ordered In0.8Al0.2As0.8Sb0.2 in I-4m2, Ga_Al, 1 in 5 / SevenNet-l3i5 (machine-learned potential) / substitution energy 0.3 eV
AlAgRuMo5 in Pmm2, Cd_Al, 1 in 4 / hybrid DFT (HSE06) / substitution energy 2.4 eV
Zr2Hf3CN4 in C2/m, W_Zr, 1 in 6 / DFT (r2SCAN) / substitution energy 3.1 eV
Bi3Sr5 in P63/mcm, Ba_Sr (3-fold site), 1 in 20 / DFT (r2SCAN) / substitution energy 0.0 eV
PtCs4O4 in I4/m, N_O, 1 in 16 / SevenNet-0 (machine-learned potential) / substitution energy 3.9 eV
2H-molybdenum(IV) selenide, Sn_Mo, 1 in 8 / r2SCAN+D3(BJ) / substitution energy 4.6 eV
ordered Sn0.5Ge2Si0.5N4 in I-4, In_Ge, 1 in 8 / DFT (r2SCAN) / substitution energy 1.8 eV
ZnHgMgS3 in C2, Bi_Hg, 1 in 5 / vdW-DF3-opt1 / substitution energy 1.3 eV
SrSnO3 in Imma, Ge substituting for Sn, 1 in 6 / DFT (r2SCAN) / substitution energy 0.4 eV
ordered SnS1.8Se0.2 in P3m1, Ge_Sn (site 5 of 5), 1 in 15 / HSE06+D3(BJ) / substitution energy 0.9 eV
Rb2LiInF6 in Fm-3m, Tl substituting for Rb, 1 in 8 / DFT (PBEsol) / substitution energy 2.3 eV
Mo2CaGe2C in P4/mmm, B_C, 1 in 4 / DFT (PBEsol) / substitution energy 0.0 eV
L12 Rh3Ta, Bi_Ta, 1 in 8 / hybrid DFT (HSE06) / substitution energy 2.5 eV
CdPb3Te4 in Cmmm, Tl_Pb (site 2 of 2), 1 in 12 / optB88-vdW (remark: doubtful: it includes the strain energy of another functional's geometry) / substitution energy 0.4 eV
GdCrO3 in Pnma, F substituting for O (4-fold site), 1 in 24 / DFT (r2SCAN) (remark: not the ground state) / substitution energy 1.0 eV
Al2InC in P63/mmc, Pb_In, 1 in 8 / SOGGA (remark: doubtful: it includes the strain energy of another functional's geometry) / substitution energy 0.3 eV
TaW4Mo in P21/m, Sc substituting for Ta, 1 in 4 / r2SCAN+SOC (remark: doubtful: it includes the strain energy of another functional's geometry) / substitution energy 1.1 eV
cubic Laves phase Ir2Sc, Y_Sc, 1 in 8 / DFT (r2SCAN) / substitution energy -0.2 eV
InGa3N3As in Cm, Si substituting for N (next to 3 Ga and 1 In), 1 in 12 / DFT (r2SCAN) / substitution energy 1.5 eV
Al2Cu4HfSr in P-6m2, Au_Cu (7-fold site), 1 in 16 / DFT (r2SCAN) / substitution energy -0.8 eV
ordered CuAlS1.5Te0.5 in C2, Sb_Te, 1 in 4 / PET-OMat-S (machine-learned potential) / substitution energy 1.3 eV
ordered Ga0.6Al0.4P0.6Sb0.4 in Cm, Ge_P (site 2 of 2), 1 in 9 / PET-OMat-S (machine-learned potential) / substitution energy 1.2 eV
AlSc4YN6 in Pmmm, In_Sc (site 1 of 2), 1 in 8 / PET-OMat-S (machine-learned potential) / substitution energy 4.4 eV
Hf2Pt9Zn in P4/mmm, Zr substituting for Hf, 1 in 8 / DFT (PBEsol) / substitution energy 0.1 eV